With SOGGA, we obtain for the point defect Zn_Ge in YbFe₂Ge₂ [I4/mmm] (1 out of 10) (remark: 4f moments left out) a density of states N(E) averaged over approximately E_F ± 0.4 eV of 0.732 states/eV per atom, a near-E_F spin polarization of -42.53 %, a total magnetization of the cell of 15.11 μB and a maximum spin magnetic moment on a single atom of 1.799 μB.

With r2SCAN, we obtain for the point defect Pd_Se[0] (3-fold site) in Pd₅Se₈ [I4̄m2] (palladium-rich, 26 atoms/cell) a formation energy of 0.3 eV.

Calculations on the (112̄0) face of ordered Cd₀.₈Zn₀.₂Se [R3m] (4.2-Å-thick slab) with LDA (remark: doubtful: it includes the strain energy of another functional's geometry) yield a surface energy of 0.4 J m⁻².

Calculations on the point defect V_Y[0] (3-fold site) in Y₈Ge₅S [I4̄] (28-atom cell, chemical potentials of the pure elements) with SevenNet-l3i5 (machine-learned potential) yield a formation energy of 2.0 eV.

Calculations on the point defect As_Ir in L12 TiIr₃ (1 out of 24) with HSE06 yield a density of states N(E) averaged over approximately E_F ± 0.4 eV of 0.376 states/eV per atom.

Calculations on the (1 1 0) face of ordered Mg₀.₅Hg₀.₅Se [I4̄2d] (8.5-Å-thick slab) with TASK yield a calculated lowest direct band-gap energy E_dir of 2.537 eV.

Calculations on the (0 1 0) face of Ti₂ZnGe₃ [Amm2] (3.7-Å-thick slab) with r2SCAN yield a surface energy of 1.6 J m⁻².

With r2SCAN+rVV10, we obtain for the (0 1 0) face of Co₃Si [Cmcm] (11.0-Å-thick slab) a calculated electronic band gap of 0.0 eV. As measured, bulk Co3Si (phase not stated) has a band gap of 0 eV (metallic, no gap).

With r2SCAN, we obtain for the point defect O_C (next to 2 Hf and 4 Ti) in Ti₃Hf₂C₂N₃ [C2] (1 out of 10) a density of states N(E) averaged over approximately E_F ± 0.4 eV of 0.350 states/eV per atom.

With PET-OMat-S (machine-learned potential), we obtain for PbCd₃Se₂TeS [Fmm2] a ΔH_f of -0.5 eV/atom.

Calculations on Al4InGaSe6 [Cm] with rev-vdW-DF2 yield a hole effective mass m_h* harmonically averaged over directions of 0.323 m₀ and an energy of mixing ΔE_mix (reference states: In₅GaSe₆ and Al₅GaSe₆, both in space group Cm) of -3.736 meV per atom.

Calculations on KSrBi [P6₃/mmc] with PBEsol yield a G_H of 15.52 GPa, a Young's modulus (Voigt–Reuss–Hill average) of 38.28 GPa, an elastic stiffness c11 of 46.24 GPa, an elastic stiffness c12 of 19.88 GPa, an elastic stiffness c13 of 11.70 GPa and an elastic stiffness c33 of 38.90 GPa.